Calculated properties

- Sr2Ge4Te5S in C2/m, #12: LDA hole effective mass (harmonic mean over directions) 0.138 m_0
- ZnHg2SSe2 in Cmc21: r²SCAN (remark: doubtful: the gap is so narrow that the bands may be inverted) hole effective mass (harmonic mean over directions) 0.080 m_0
- YAuS2 in P2/m, #10: r²SCAN (remark: without LO-TO splitting) highest-frequency Γ mode without LO–TO splitting 338 1/cm
- Sc2InAlN4 in R-3m, #166, -1.5% (0001) biaxial strain: r²SCAN cell volume per atom 10.7 A^3/atom
- Cd2SPo in I-42d, #122: r²SCAN average electron effective mass 0.05 m_0
- MgLa2YN in P4/mmm, #123, constrained to the MgLa2InN lattice: SevenNet-l3i5 (machine-learned potential) lowest optical phonon frequency at Γ (imaginary shown as negative) -79.27 1/cm
- ordered Zr1.5Ti1.5Te2 in Amm2, #38, under uniaxial strain of -1% in the [100] direction: r²SCAN+D3(BJ) maximum distance from Ti to its first-shell neighbors 3.595 Å, avg. transverse strain εT 0.172 %
- CdZn2HgSe3Te in Cm, #8: r²SCANh mixing energy relative to CdZn3Se3Te and CdHg3Se3Te in the Cm structure 0.337 meV atom⁻¹